First-principles data

Within DFT (PBEsol), the band of the bend of OH bonded to Si (mixed with the Si-O stretch of OH bonded to Si; 3 modes per cell) at the reacting site after the step O-H* + O-HfBr3* → (O)2HfBr2* + HBr (earlier: HfBr4 binds at O-H and loses Br as HBr) on amorphous SiO2 surface with 4.1 OH groups per nm² (in-plane cell area of 1.5 nm²) (remark: not checked against measurements; one small patch, and a learned potential made the glass; the product may have lower forms; less sure, as it couples to atoms that were held) is found to have an IR band intensity per simulation cell (electric field along the surface normal) of 77 km/mol.

Within DD-PBE0 on HSE06 geometries, Tc substituting for Mg (TcMg) in rock-salt magnesium monoxide (charge +2, spin 3/2, about Oh symmetry, nucleus: Tc with 6 O at 2.02 Å, part of the defect and with the most spin) (remark: transition-metal guests' couplings missed their lab check; the orbital term is left out, and may be large) is found to have an isotropic ⁹⁹Tc hyperfine coupling a of -381 MHz and a technetium-99 anisotropic hyperfine coupling b (A∥ = a + 2b) of 0.00 MHz.

Within r2SCAN ΔSCF on r2SCAN+rVV10 geometries, an O atom (bonded to C) of intact adsorbed CO on hydroxylated monoclinic ZrO2(-111), with 4.5 bridging OH per nm² (coverage 0.75 per nm²) (remark: not checked against measurements; less sure, as electrons probably drifted into a level that the hole pulls down) is found to have an O 1s XPS chemical shift referenced to the O atom bonded to C in the free CO molecule of -2.40 eV and a final-state relaxation contribution to the O 1s chemical shift from oxygen bonded to carbon in the free CO molecule of -2.85 eV.

Within DD-r2SCAN, the Ca–Cl complex (CaGa–ClO) in beta-gallium sesquioxide (lowest-energy configuration for each charge state) (remark: the supercell may bias an open shell's anisotropy; not checked against measurements) is found to have a lowest principal value of the elastic dipole tensor for q = +1, E_F = E_VBM (positive = expansive) of 23.5 eV, a second-largest principal value of the elastic dipole tensor P_ij at q = +1 with the Fermi level at the valence band edge (positive sign for expansion) of 28.8 eV and a largest elastic dipole eigenvalue at charge +1, Fermi energy at the valence-band maximum (positive if the lattice expands) of 34.8 eV.

Within ωB97X-D3(BJ), the exchange reaction W(CH3)6(g) + BH3(g) → WH(CH3)5(g) + BH2CH3(g) is found to have a d(W–H) of the new bond in the first product of 1.68 Å, a Mayer bond order of the new W-H bond in the first product of 0.91, a Hirshfeld partial charge on the W atom of the first product of 0.58 e, an interatomic distance R(B-C) of the newly created bond in the second product of 1.56 Å, a Mayer bond order of the second product's new boron–carbon bond of 1.16 and a q(B) (Hirshfeld, second product) of 0.18 e.

Within r2SCAN meta-GGA, polar orthorhombic (Pca21) HfO2 with Ba on 6.25% of the cation sites and Nb on 12.5% of the cation sites (unstressed, one Hf26Nb4Ba2O64 SQS, uniform polarization inversion, polar → tetragonal → reversed polar) (remark: the same calculation in r2SCAN+rVV10 missed its lab check; real films switch at far lower fields) is found to have an intrinsic coercive field for forward switching, from the steepest slope of the energy path of 11.1 MV/cm and an intrinsic coercive field from max. dE/dP along the path, backward switching of 12.8 MV/cm.

the reaction Ru(Me-amd)2(CO)2(g) + chd(g) → Ru(s) + cyclo[CH2CH2CH2CH2CHCH](g) + 2 CH3NC(CH3)NCH2(g) + 2 CO(g) (Me-amd: N,N'-dimethylacetamidinate, chd: 1,3-cyclohexadiene) was studied in RPBE//rev-vdW-DF2 (remark: this method missed its lab check, putting depositions too far uphill), where its ΔE_el for the reaction equals 2.52 eV, its Gibbs free energy of reaction at 200 °C and 1 bar partial pressure of each gas equals 0.15 eV, its Gibbs free energy of reaction at 300 °C and 1 bar partial pressure of each gas equals -0.29 eV and its Gibbs free energy of reaction at 400 °C and 1 bar partial pressure of each gas equals -0.73 eV.

substitutional La_Ta in the a-SiO2-based stack between TaN(001) electrodes, O excess 4.0 nm⁻² (outermost electrode layer at interface 1, site coordinated by 5 N + 1 O, 8.0×10¹³ cm⁻²) was studied in HSE06 hybrid DFT (remark: one site in one model; includes another atom's leaving its site), where its Bader partial charge of La equals 2.02 e.

Within binary-encounter-Bethe (BEB) theory on G0W0 levels//ωB97X-D3(BJ), gaseous NiH(dmamp) (name: (1-dimethylamino-2-methyl-2-propoxo)hydridonickel) (remark: not checked against measurements) is found to have an electron collisional ionisation rate coefficient in a Maxwellian plasma with kT_e = 2 eV of 5.6e-16 m³/s, an electron collisional ionisation rate coefficient in a Maxwellian plasma with kT_e = 3 eV of 4.3e-15 m³/s, an electron collisional ionisation rate coefficient in a Maxwellian plasma with kT_e = 5 eV of 2.8e-14 m³/s and an electron collisional ionisation rate coefficient in a Maxwellian plasma with kT_e = 10 eV of 1.5e-13 m³/s.

Within LAK on r2SCAN geometries, a Zn atom (bonded to 5 O; 3.85 Å from the defect) at an O vacancy holding one H (charge +1; as H on metal; the missing O was bonded to 1 Ga and 3 Zn; nearest metals Zn at 1.7 Å, Zn at 2.3 Å, Zn at 2.5 Å, Zn at 2.6 Å and Ga at 3.3 Å) in amorphous Ga-Zn mixed oxide with a molar Ga-to-Zn ratio of 1:2 (remark: such values missed their lab check; a learned potential made the glass; includes a lasting rearrangement of the glass) is found to have a ⁶⁷Zn quadrupole coupling C_Q (eQV_zz/h) of 23.1 MHz.

The removal of one surface atom as CI4(g) on I-substituted H/4H-SiC(0001) (one H atop each outermost Si, 9.2 H per nm² replaced) (surface area of 0.98 nm² per cell) was studied in RPBE//r2SCAN+rVV10 (remark: not checked against measurements; a rebuilt layer, which a real surface needn't reach; an upper bound; on the hexagonally stacked one of this polytype's two terraces), where its ΔE_removal at the most favorable site found, with any ligands drawn from the surface equals 4.58 eV.

The band of the C-C stretch of CH bonded to two C and Ru (mixed with the bend of CH bonded to two C and Ru; the higher in wavenumber of 2 such; one mode per cell) at the reacting site after the step Ru(chd)(CO)3 → Ru(chd)(CO)2* + CO (chd = 1,3-cyclohexadiene) on β-Si3N4(0001) with 6.0 NH2/nm² and 6.0 NH/nm² (in-plane cell area of 1.5 nm²) was studied in rev-vdW-DF2 (remark: such values missed their lab check in r2SCAN+rVV10; the product may have lower forms), where its harmonic frequency equals 1424 cm-1.

Within r2SCAN meta-GGA, an O atom (bonded to 1 In and 2 Ga; 3.06 Å from the defect) at interstitial H (charge -1; as H on metal; nearest metals Ga at 1.5 Å, Ga at 2.6 Å, Ga at 2.8 Å, Ga at 3.4 Å and Zn at 3.4 Å) in In-Ga-Zn oxide (amorphous, 1:2:1 metal atomic ratio) (remark: such values missed their lab check; a learned potential made the glass; usually not the lowest form at this charge; includes a lasting rearrangement of the glass) is found to have a NQCC C_Q for ¹⁷O of 5.08 MHz and a η (EFG) of 0.80.

A Zn atom (bonded to 5 O; 3.68 Å from the defect) at an O vacancy with one H 2.4 Å away (charge -1; as H on metal; the missing O was bonded to 3 In and 1 Ga; the metals nearest to the vacant site are Ga at 1.4 Å, In at 1.9 Å, In at 2.1 Å, In at 2.5 Å and Ga at 3.4 Å) in amorphous InGaZnO4 was studied in r2SCAN meta-GGA (remark: such values missed their lab check; a learned potential made the glass; it may ionize in a larger cell; metals trap two of the electrons, and in HSE06 such forms are almost never as stable as charge +1), where its ⁶⁷Zn quadrupole coupling C_Q (eQV_zz/h) equals 28.4 MHz and its η (EFG) equals 0.53.

the gas-phase dissociative ionization e⁻ + GeMe3(NiPr2) → GeMe3 + NiPr2⁺ (rearranged) + 2 e⁻ was studied in r2SCAN-D4//ωB97X-D3(BJ) (remark: not checked against measurements), where its thermochemical reaction threshold ΔE(0 K) equals 7.53 eV.

W on Hf's site next to interstitial O in HfZrO4 (Pc) (polar orthorhombic phase, Hf and Zr in alternate (001) planes, charge +1, spin 1/2, about C1 symmetry, nucleus: O with 2 Zr at 2.02 to 2.16 Å and 1 Hf at 2.09 Å, 2.48 Å from the atom with the most spin) was studied in HSE06 hybrid DFT (remark: this charge is never the stable one), where its smallest-magnitude principal value of the ¹⁷O hyperfine tensor equals -0.53 MHz, its oxygen-17 hyperfine interaction tensor eigenvalue with the middle absolute value equals -0.63 MHz, its ¹⁷O A-tensor eigenvalue of largest magnitude equals -13.4 MHz and its core correction A_1c to the ¹⁷O Fermi-contact hyperfine coupling equals 3.34 MHz.